epsilon-TaN (P-62m), Ru_Ta (6-fold site), 1 in 18
functional: r2SCAN
remark: doubtful: the cells may differ in a second way, such as a distortion that only some of them made, so their differences needn't come from the stated change
⟨dNN⟩ (dopant site, 6-fold coordination): 2.293 Å

ScZr2Rh4Zn (R-3m), (11-20) surface, 6.7 Å film
functional: r2SCAN
E_vac − EF: 4.16 eV

YRu2 (P63/mmc), (10-10) surface, 9.0 Å film
functional: HSE06
remark: doubtful: it includes the strain energy of another functional's geometry
surface energy: 1.96 J/m2

ScZr4In5 (P4/mmm)
functional: PBEsol
V/N: 21.3 Å3/atom

V4Cr3 (Cm), (010) surface, 7.2 Å film
functional: r2SCAN
surface energy: 3.30 J/m2

SrBi2Al2O7 (R32), Sn substituting for Bi, 1 in 8
functional: LDA
total spin magnetic moment of the cell: 1 μB
maximum site-projected spin moment: 0.350 μB

FeCo3Ni3(11-20) slab (R3m), 3.7 Å film
functional: r2SCAN
surface energy: 2.45 J/m2

Mo3PtSe4Te4 (R3m)
functional: PBEsol
V/N: 22.6 Å3/atom

HfTi4C5 (C2/m)
functional: r2SCAN
ΔEf: -1.03 eV per atom

FeSi4As2P2 (P1)
functional: MGGAC
theoretical band gap Eg: 1.56 eV

WPd2(100) slab (Immm), 4.1 Å film
functional: rMS-RPBEl
E_vac − EF: 4.59 eV

Pd3CuZn (Cmcm), (001) surface, 8.1 Å film
functional: HISS
theoretical band gap Eg: 0.00 eV

Y3Ru2Ni(110) slab (P4/mmm), 9.5 Å film
functional: HSE06
remark: doubtful: it includes the strain energy of another functional's geometry
surface energy: 1.66 J/m2

TiV5Sb2 (P-4m2), neutral Sb_Ti, 32-atom cell, from the pure elements
functional: LDA
remark: doubtful: it includes the strain energy of another functional's geometry
energy of formation: 2.36 eV

Co6BSn2 (Fm-3m)
functional: PBEsol
magnetization M: 0.06 μB per atom

VTa2NbC4 (R-3m), W_Nb, 1 in 4
functional: r2SCAN
ΔE_sub: 1.68 eV

ScOF (Fddd), Mg substituting for Sc, 1 in 8
functional: PBEsol
ΔE_sub: 5.03 eV

CaCo2SiGe (I4mm), Zn substituting for Si, 1 in 5
functional: LDA
electronic DOS in a window of about ±0.4 eV centered on the Fermi energy: 0.566 states/eV per atom

Ca3Mg8La (R3m)
functional: PBEsol
lattice parameter along the a axis: 6.157 Å
lattice parameter c: 30.22 Å

In2Ga2SnO8 (C2/m), neutral Va_O (next to 3 Ga and 1 In), 39-atom cell
functional: HSE06
remark: doubtful: the cell isn't fully relaxed
theoretical maximum bandgap in the neighbourhood of the Fermi energy: 1.834 eV
theoretical energy separation between the highest filled and lowest empty states: 1.834 eV

Nb2Ru3Ni3Al4 (P1), neutral Ru_Ni (site 2 of 3), 36-atom cell
functional: r2SCAN
remark: doubtful: a label or description may not fit the structure that was computed
avg. 1NN radial relaxation around the defect (+ outward, − inward): 0.015 Å

BaGeP2(110) slab (I-42d), 15.2 Å film
functional: HISS
electron affinity χ: 2.65 eV

Fe5NiB6 (Amm2), P_B (site 1 of 4), 1 in 18
functional: MACE-MPA-0 (machine-learned potential)
remark: doubtful: it relaxed to a cell whose proportions differ from the given one's by over 8%
ΔE_sub: 1.27 eV

Be2HgZn3S6(100) slab (C2), 11.1 Å film
functional: HSE06
mean distance to the closest neighbouring atom: 2.175 Å
film thickness t from the outermost nuclear positions: 10.06 Å
minimum atomic pair distance r_min: 2.034 Å

Mg2Cu(010) slab (Fddd), 6.7 Å film
functional: r2SCAN
mean distance to the closest neighbouring atom: 2.594 Å
film thickness t from the outermost nuclear positions: 5.942 Å
minimum atomic pair distance r_min: 2.493 Å

Pt2BiSbSe2 (Pm)
functional: r2SCAN
V/N: 23.2 Å3/atom

Rb5ClI4(001) slab (Immm), 12.7 Å film
functional: r2SCAN
electron affinity χ: 1.25 eV

Rh3Al4 (R-3m), neutral Va_Rh (11-fold site), 28-atom cell
functional: HSE06
electronic DOS in a window of about ±0.4 eV centered on the Fermi energy: 0.291 states/eV per atom

SnSTe (I4_1md)
functional: AM05
electronic DOS in a window of about ±0.4 eV centered on the Fermi energy: 0.390 states/eV per atom

Y3N2(11-20) slab (R-3m), 6.9 Å film
functional: r²SCAN+SOC
remark: doubtful: it includes the strain energy of another functional's geometry
surface energy: 1.39 J/m2

Ba3Zn4Ga2 (C2/m)
functional: BEEF-vdW
electronic DOS in a window of about ±0.4 eV centered on the Fermi energy: 0.898 states/eV per atom

RuPt (R-3m)
functional: MS-PBEl
remark: doubtful: it includes the strain energy of another functional's geometry
ΔEf: 0.07 eV per atom